Simulation summary

Ta₃Ru₂ (space group R-3m)
functional: DFT-PBEsol
volume: 16.4 Å3/atom

Ca₂HfS₄ (space group Pbam)
functional: PET-OMAD-S (machine-learned potential)
lowest zone-center optical phonon frequency (negative if imaginary): 34.94 cm-1

MgAl₂SnO₆ (space group R3)
functional: DFT (r2SCAN)
volume: 9.7 Å3/atom

HfPd4Zn (space group F-43m)
functional: PET-OMat-S (machine-learned potential)
remark: without LO-TO splitting
highest Γ-point phonon frequency: 333 cm-1

Ce₂O₂S (space group P-3m1)
functional: DFT-PBEsol
calculated bandgap energy: 0.00 eV

KNaTa2O6 (space group Amm2), +3% biaxial strain in the (100) plane
functional: DFT (r2SCAN)
calculated direct gap E_g,dir: 3.453 eV

CrNi₅C₂N₂ (space group Cm), at 6 GPa
functional: DFT-PBEsol
mean density of states in a window of roughly ±0.2 eV centred on E_F: 0.557 states/eV per atom

Mn₂CoAl₂B₂ (space group Cmmm)
functional: DFT-PBEsol
mean density of states in a window of roughly ±0.2 eV centred on E_F: 0.486 states/eV per atom
spin polarisation in the vicinity of the Fermi level: 23.79 %
highest spin magnetic moment among all atomic sites: 0.335 μB

Sr₂PI (space group R-3m)
functional: DFT-PBEsol
bulk modulus B_0: 32 GPa

SiGe₄ (space group R-3m)
functional: DFT-PBEsol
volume: 22.2 Å3/atom

Tl₂NbO₃F (space group I4mm), -0.5% uniaxial strain along [100]
functional: DFT (r2SCAN)
remark: doubtful
shortest Nb–neighbor distance in the first coordination shell: 1.821 angstrom

β-BaHfP₂O₈
functional: DD-RSH-CAM
calculated bandgap energy: 8.50 eV

Cd₃ZnS₄ (space group R-3m), at 4 GPa
functional: MACE-MPA-0 (machine-learned potential)
volume: 18.9 Å3/atom

Ba5Bi2OSe (space group P4/mmm)
functional: hybrid DFT (HSE06)
calculated direct gap E_g,dir: 1.052 eV
median photon energy of the optical transitions: 4.080 eV

MnFe₂PtNi₂ (space group P4mm)
functional: SCAN+rVV10
remark: doubtful
magnetic moment per atom: 0.00 μ_B/atom

Na4NiO4 (space group C2/m)
functional: DFT (r2SCAN)
mean distance between the Na site and its first-shell neighbors: 2.381 angstrom

CoTi₃Cu₄ (space group P4mm)
functional: hybrid DFT (HSE06)
calculated bandgap energy: 0.00 eV

Au₂Mg₃ (space group R-3m)
functional: SevenNet-l3i5 (machine-learned potential)
volume: 20.2 Å3/atom

Ag10Te4SeS (space group C2), at 3 GPa
functional: DFT (r2SCAN)
a: 4.524 angstrom
b-axis lattice constant: 13.33 angstrom
unit-cell parameter c: 12.73 angstrom
D_calc: 7.363 g/cm^3
average nearest-neighbor distance: 2.603 angstrom
shortest Te–neighbor distance in the first coordination shell: 2.707 angstrom

MgTaCo₄Ga₂ (space group P4/mmm), +0.75% uniaxial strain along [110]
functional: DFT (r2SCAN)
volume: 12.5 Å3/atom

AgTeS₂ (space group Pmn2₁), +1% biaxial strain in the (010) plane
functional: DFT (r2SCAN)
volume: 25.3 Å3/atom

Sc₃Sn (space group Pm-3m)
functional: SevenNet-0 (machine-learned potential)
volume: 23.0 Å3/atom

VCo₄Ga₃ (space group Cmcm), at 10 GPa
functional: DFT-PBEsol
a: 5.548 angstrom
b-axis lattice constant: 11.29 angstrom
unit-cell parameter c: 5.617 angstrom
D_calc: 9.364 g/cm^3
average nearest-neighbor distance: 2.410 angstrom
shortest V–neighbor distance in the first coordination shell: 2.404 angstrom

ZnYGaSe₂Te₂ (space group C2)
functional: DFT-PBEsol
lowest zone-center optical phonon frequency (negative if imaginary): 40.17 cm-1